First-principles data

[r²SCAN+rVV10] initially bare GaN(10-10), after adsorbing 12.2 H per nm², 0.99 nm² cell: number of broken back bonds per cell = 0
[r²SCAN+rVV10] Al(100) + 9.4 I/nm² (adsorbed on the bare surface), 1.27 nm² cell (remark: a rebuilt layer, which a real surface needn't reach): number of broken back bonds per cell = 38
[r²SCAN+rVV10] initially bare Ge(100), with buckled dimers (p(2×2)), after adsorbing 6.3 HCl per nm², 1.28 nm² cell (remark: a rebuilt layer, which a real surface needn't reach): number of broken back bonds per cell = 6
[r²SCAN+rVV10] Nb(110) + 9.8 H/nm² (adsorbed on the bare surface), 0.92 nm² cell: number of broken back bonds per cell = 0
[r²SCAN+rVV10] initially bare Ag(100), after adsorbing 12.0 F per nm², 1.33 nm² cell (remark: a rebuilt layer, which a real surface needn't reach): number of broken back bonds per cell = 16
[r²SCAN+rVV10] tetragonal SrTiO3(001) (SrO termination), clean at the outset, after O→F exchange of 7.4 O per nm² with 2 F per O removed, 1.21 nm² cell (remark: a rebuilt layer, which a real surface needn't reach): number of broken back bonds per cell = 17
[r²SCAN+rVV10] NbN(100) surface carrying 15.5 adsorbed hydrogen atoms per nm², with no adsorbates beforehand, 0.78 nm² cell (remark: a rebuilt layer, which a real surface needn't reach): number of broken back bonds per cell = 8
[r²SCAN+rVV10] initially adsorbate-free p(2×2) buckled-dimer Si0.5Ge0.5(100), bearing 3.3 adsorbed O atoms per nm², 1.23 nm² cell (remark: a rebuilt layer, which a real surface needn't reach; one random arrangement of the alloy): number of broken back bonds per cell = 4
[r²SCAN+rVV10] Si(111)-(2×2) adatom/rest-atom model + 7.8 HF/nm² (adsorbed on the bare surface), 1.53 nm² cell (remark: a rebuilt layer, which a real surface needn't reach): number of broken back bonds per cell = 12
[r²SCAN+rVV10] initially bare anatase TiO2(001), after adsorbing 1.6 HF per nm², 1.28 nm² cell (remark: a rebuilt layer, which a real surface needn't reach; the starting surface has a lower form): number of broken back bonds per cell = 2